Computed values

Task: estimate the r2SCAN+rVV10 result for the band of the Ge-H stretch of GeH bonded to Ge and two Si (one mode per cell) at the reacting site before the step CH3* + H* → CH4(g) (at two bonded surface atoms (Ge-CH3 and Ge-H)) on otherwise H-covered Si(110) (1.3 nm² cell) (remark: not checked against measurements).
Answer: per-cell infrared absorption intensity for light polarized normal to the surface 17 km/mol

Q: What does DFT (PBEsol) give for the band of the Si-O stretch of O bonded to Hf and Si (mixed with the Hf-O stretch of O bonded to Hf and Si; one mode per cell) at the reacting site after the step O-H* + HfI4 → O-HfI3* + HI on α-cristobalite SiO2(101) with 4.9 single silanols per nm² (1.6 nm² cell) (remark: not checked against measurements; the product may have lower forms; rough, from few k-points)?
A: The infrared intensity per cell, sum of the two in-plane polarizations is 250 km/mol.

Q: What does rev-vdW-DF2 give for the band of the antisymmetric Si-N stretch of NH bonded to two Si (the lower in wavenumber of 2 such; one mode per cell) at the reacting site after the step N-H* + Si(nPr)Cl3 → N-Si(nPr)Cl2* + HCl on β-Si3N4(0001) with NH2 and NH coverages of 6.0 and 6.0 nm⁻² (cell area 1.5 nm²) (remark: not checked against measurements; the product may have lower forms; less sure, as it couples to atoms that were held)?
A: The per-cell infrared absorption intensity for light polarized normal to the surface is 0.2 km/mol.

Q: What does DFT (PBEsol) give for the band of the rock of CH3 bonded to Si (mixed with the antisymmetric Si-C stretch of CH3 bonded to Si; the 3rd highest in wavenumber of 3 such; one mode per cell) at the reacting site before the step O-SiMe3* + ZnEt2 → O-ZnEt* + SiMe3Et (earlier: SiMe3(NMe2) binds at O-H and loses NMe2 as HNMe2) on hydroxylated α-Al2O3(0001), with 15.3 bridging OH per nm² (1.4 nm² cell) (remark: not checked against measurements; rough, from few k-points)?
A: The infrared intensity per cell, sum of the two in-plane polarizations is 25 km/mol.

Q: What does r2SCAN+rVV10 give for the band of the bend of CH bonded to two C and Ir (mixed with the C-C stretch of CH bonded to two C and Ir; the highest in wavenumber of 5 such; 2 modes per cell) at the reacting site after the step RuCp2 → Ru(C5H5)* + C5H5* on uncovered (111) face of iridium (cell area 1.0 nm²) (remark: not checked against measurements; the product may have lower forms)?
A: The per-cell infrared absorption intensity for light polarized normal to the surface is 0.1 km/mol.

Task: estimate the r2SCAN+rVV10 result for the band of the umbrella of CH3 bonded to three Ru (one mode per cell) at the reacting site after the step AlMe3 → AlMe2* + Me* on Ru(0001) with a (2×2) O adlayer at quarter-monolayer coverage in hcp hollows (cell area 1.0 nm²) (remark: not checked against measurements; the product may have lower forms).
Answer: per-cell infrared absorption intensity for light polarized normal to the surface 6.7 km/mol

Task: estimate the DFT (PBEsol) result for the band of the O-H stretch of OH bonded to Al and In (one mode per cell) at the reacting site after the step O-H* + O-AlCl2* → (O)2AlCl* + HCl (earlier: AlCl3 monomer binds at O-H and loses Cl as HCl) on amorphous InGaZnO4 with 6.9 OH/nm² (cell area 1.2 nm²) (remark: not checked against measurements; one small patch, and a learned potential made the glass; other bonds also changed, which the equation doesn't show; the product may have lower forms; rough, from few k-points).
Answer: infrared intensity per cell, sum of the two in-plane polarizations 96 km/mol

Task: estimate the rev-vdW-DF2 result for the band of the antisymmetric Si-Cl stretch of Cl bonded to Si (2 modes per cell) at the reacting site after the step O-H* + Si2Cl6 → O-Si(SiCl3)Cl2* + HCl (SiCl3 = trichlorosilyl) on hydroxylated (-111) surface of monoclinic HfO2 with 2.3 terminal OH/nm² and 2.3 bridging OH/nm² (cell area 1.3 nm²) (remark: not checked against measurements; the product may have lower forms).
Answer: per-cell infrared absorption intensity for light polarized normal to the surface 39 km/mol

Task: estimate the rev-vdW-DF2 result for the band of the umbrella of CH3 bonded to C (one mode per cell) at the reacting site after the step EtSH → SEt* + H* (EtSH dissociates at a bond to H) on bare W(110) (1.1 nm² cell) (remark: not checked against measurements; the product may have lower forms).
Answer: per-cell infrared absorption intensity for light polarized normal to the surface 0.0 km/mol

Q: What does DFT (PBEsol) give for the band of the umbrella of CH3 bonded to N (mixed with the antisymmetric deformation of CH3 bonded to Si; 2 modes per cell) at the reacting site after the step SiMe3(NMe2) → SiMe3* + NMe2* on clean β-Ga2O3(010) surface (cell area 1.4 nm²) (remark: not checked against measurements; the product may have lower forms; rough, from few k-points)?
A: The infrared intensity per cell, sum of the two in-plane polarizations is 6.1 km/mol.